DFT results

Within DFT-r2SCAN, Pt4Si3Ge (#6) (-2% uniaxial strain along [001]) is found to have a density of electronic states g(E) within roughly 0.2 eV on either side of the Fermi level of 0.222 states/eV per atom, an E(ε) − E(0) of 3.757 meV atom⁻¹ and a uniaxial tensile stress (negative in compression) of -3.859 GPa. Sc3RhAl3Si2 (P-62m) was studied in DFT-PBEsol, where its enthalpy of formation equals -0.88 eV per atom. Within r²SCAN+SOC, SiSe2F5 (#12) (+0.75% shear strain between [100] and [010]) is found to have a density of electronic states g(E) within roughly 0.2 eV on either side of the Fermi level of 0.111 states/eV per atom. Cs4Ca4SbPAs2 (#107) was studied in SOGGA11-X (remark: doubtful: it includes the strain energy of another functional's geometry), where its energy of mixing ΔE_mix (reference states: Cs2Ca2PAs and Cs2Ca2SbAs, both in space group P4mm) equals 1.629 meV atom⁻¹. strontium tin telluride (Sr4SnTe5) (#166) was studied in DFT-PBEsol, where its elastic stiffness constant C13 equals 28.32 GPa, its elastic stiffness constant C33 equals 57.48 GPa, its elastic stiffness constant C44 equals 32.56 GPa, its ν_VRH equals 0.254, its longitudinal wave speed cL in a polycrystal equals 3.578 km s⁻¹ and its speed of sound (shear waves, polycrystal) equals 2.055 km s⁻¹. Within DFT-PBEsol, LiCa2SbO (P4/mmm) (remark: doubtful: the gap is so narrow that the bands may be inverted) is found to have a me* of 0.08 m_e. Within DFT-PBEsol, Cs4ZnSb2 (R-3m) is found to have a reciprocal of the direction-averaged inverse hole effective mass of 1.095 m_e, a G_VRH of 4.64 GPa, a polycrystalline Young's modulus (Hill) of 12.22 GPa, an elastic stiffness constant C11 of 18.25 GPa and an elastic stiffness constant C12 of 7.65 GPa. ZnCdO2 (P4/mmm) (+1.2% uniaxial strain along [001]) was studied in DFT-HSE06, where its E(ε) − E(0) equals 0.683 meV atom⁻¹ and its uniaxial tensile stress (negative in compression) equals 1.556 GPa. Li3MoO3F3 (#146) was studied in DFT-r2SCAN, where its volume per atom equals 10.2 Å³/atom. Within PET-OMAD-S (machine-learned potential), ZnHg3Se2Te2 (#35) is found to have a volume per atom of 29.9 Å³/atom. Within DFT-HSE06, Hf2MnRh intermetallic (#123) (+1.6% uniaxial strain along [110]) is found to have a volume per atom of 16.5 Å³/atom. Ca2ZnNi2 (Immm) (+1.6% biaxial strain in the (100) plane) was studied in DFT-r2SCAN (remark: without LO-TO splitting), where its highest Γ-point phonon frequency equals 218 cm⁻¹. Ba3In2As3P (C2) was studied in DFT-HSE06, where its computed smallest valence-to-conduction band gap at the same k-point equals 1.501 eV. Mg3PBr3 (#221) was studied in PET-OMAD-S (machine-learned potential), where its longitudinal wave speed cL in a polycrystal equals 5.207 km s⁻¹, its speed of sound (shear waves, polycrystal) equals 3.135 km s⁻¹ and its ΘD (elastic) equals 366.1 K. titanite-type CaAlTaO5 was studied in DFT-r2SCAN, where its mean bond length at the Al site for 4-fold coordination equals 1.757 Å. HfSnSi2CGe3 (#8) was studied in DFT-r2SCAN, where its density of electronic states g(E) within roughly 0.2 eV on either side of the Fermi level equals 0.099 states/eV per atom. Ag4Au2TaNbS8 (#115) (-1% biaxial strain in the (001) plane) was studied in DFT-r2SCAN (remark: without LO-TO splitting), where its highest Γ-point phonon frequency equals 393 cm⁻¹. Mg2SnSiN4 (#121) (at 5 GPa) was studied in DFT-PBEsol (remark: without LO-TO splitting), where its highest Γ-point phonon frequency equals 807 cm⁻¹. potassium sodium gold fluoride (K2NaAuF6) (#225) was studied in DFT-HSE06 (remark: doubtful: a missing or small moment may come from starting with too little spin, or none), where its density of electronic states g(E) within roughly 0.2 eV on either side of the Fermi level equals 0.841 states/eV per atom. Within LAK, tungsten molybdenum nitride (W3MoN4) (#187) is found to have a volume per atom of 10.5 Å³/atom. MgCd3S3Se (#156) (-1.2% biaxial strain in the (0001) plane) was studied in DFT-r2SCAN, where its volume per atom equals 25.2 Å³/atom. MgHfPd2 intermetallic (#225) was studied in r²SCAN+rVV10, where its volume per atom equals 16.8 Å³/atom. MgCd3SeTe3 (#156) (+1.5% uniaxial strain along [11-20], other dimensions held) was studied in DFT-PBEsol, where its minimum optical phonon frequency ω_min at the Γ point (imaginary modes negative) equals 24.42 cm⁻¹. AgCu intermetallic (#221) was studied in DFT-r2SCAN, where its density of electronic states g(E) within roughly 0.2 eV on either side of the Fermi level equals 0.278 states/eV per atom and its mean magnitude of the group velocity on the Fermi surface equals 13.07 10⁵ m/s. Zr2GaP (Cmcm) was studied in rev-vdW-DF2, where its density of electronic states g(E) within roughly 0.2 eV on either side of the Fermi level equals 0.426 states/eV per atom. TiRh2Ga (I4/mmm) was studied in PET-OMat-S (machine-learned potential), where its elastic stiffness constant C44 equals 93.38 GPa, its ν_VRH equals 0.315, its longitudinal wave speed cL in a polycrystal equals 5.694 km s⁻¹, its speed of sound (shear waves, polycrystal) equals 2.957 km s⁻¹ and its ΘD (elastic) equals 405.2 K. Within DFT-r2SCAN, Hf2TaSn intermetallic (#40) is found to have a density of electronic states g(E) within roughly 0.4 eV on either side of the Fermi level of 1.078 states/eV per atom, a largest normal-mode wavenumber at the simulation cell's Brillouin-zone center of 210.8 cm⁻¹ and an energy of mixing ΔE_mix (reference states: Hf3Sn and Ta3Sn, both in space group Pm-3n) of 46.63 meV atom⁻¹. WIn2AsO8 (#65) (on the lattice of WIn2SbO8) was studied in DFT-r2SCAN (remark: without LO-TO splitting), where its highest Γ-point phonon frequency equals 790 cm⁻¹. MgHgSn2As3P (#1) (+0.75% biaxial strain in the (001) plane) was studied in PET-OMat-S (machine-learned potential), where its volume per atom equals 28.5 Å³/atom. Within HISS, LaCoRh intermetallic (#74) (remark: not the ground state) is found to have a magnetization M of 0.63 Bohr magnetons per atom. BaSrB2Se5 (P1) was studied in DFT-PBEsol, where its computed VBM–CBM gap equals 1.89 eV. Ga3AlSbAs3 (#156) was studied in DFT-HSE06 (remark: without LO-TO splitting), where its highest Γ-point phonon frequency equals 364 cm⁻¹.